Computed values

When ZrCuAgAl (space group F-43m) is calculated with r2SCAN, the nearest neighbours (Cu–Al) is 2.78 Å, the nearest neighbours (Zr–Ag) is 2.78 Å and the nearest neighbours (Zr–Cu) is 2.78 Å.
We ran r2SCAN on CaBeZr2N4 (space group Cmcm) and found that its nearest neighbours (Be–N) is 1.70 Å, its nearest neighbours (Zr–N) is 2.18 Å and its nearest neighbours (Ca–N) is 2.54 Å.
We ran r2SCAN on Ba2SrBiO5 (space group Cmc21) and found that its nearest neighbours (Bi–O) is 2.08 Å, its nearest neighbours (Sr–O) is 2.43 Å and its nearest neighbours (Ba–O) is 2.54 Å.
When CdSnSb2 (space group I-42d) is calculated with r2SCAN+rVV10, the nearest neighbours (Cd–Sb) is 2.81 Å and the nearest neighbours (Sn–Sb) is 2.82 Å.
When LaAu2Zn (space group Cmcm) is calculated with r2SCAN, the nearest neighbours (Au–Zn) is 2.55 Å and the nearest neighbours (La–Au) is 3.28 Å.
When Tl2AgCrI6 (space group R3) is calculated with r2SCAN+U+rVV10, the nearest neighbours (Cr–I) is 2.72 Å, the nearest neighbours (Ag–I) is 2.75 Å, the nearest neighbours (Tl–Ag) is 3.05 Å and the nearest neighbours (Tl–I) is 3.46 Å.
We ran r2SCAN+rVV10 on Rb2Li2TeSe (space group P4mm) and found that its nearest neighbours (Li–Se) is 2.72 Å, its nearest neighbours (Li–Te) is 2.82 Å, its nearest neighbours (Rb–Li) is 3.42 Å and its nearest neighbours (Rb–Se) is 3.54 Å.
When Y2TiPt3Ge4 (space group P-4m2) is calculated with r2SCAN, the nearest neighbours (Pt–Ge) is 2.46 Å, the nearest neighbours (Ti–Ge) is 2.58 Å and the nearest neighbours (Y–Ge) is 3.16 Å.
We ran r2SCAN on Sc2Cr3Si4 (space group P4_12_12) and found that its nearest neighbours (Cr–Si) is 2.42 Å and its nearest neighbours (Sc–Si) is 2.67 Å.
We ran r2SCAN+U on Bi2NiPtO6 (space group R3) and found that its nearest neighbours (Pt–O) is 2.01 Å, its nearest neighbours (Ni–O) is 2.04 Å and its nearest neighbours (Bi–O) is 2.33 Å.
When KLaSiTe4 (space group P2_1) is calculated with r2SCAN+rVV10, the nearest neighbours (Si–Te) is 2.48 Å, the nearest neighbours (La–Te) is 3.24 Å and the nearest neighbours (K–Te) is 3.57 Å.
We ran r2SCAN on Ce2CuS4 (space group P21/m) and found that its nearest neighbours (Cu–S) is 2.24 Å and its nearest neighbours (Ce–S) is 2.82 Å.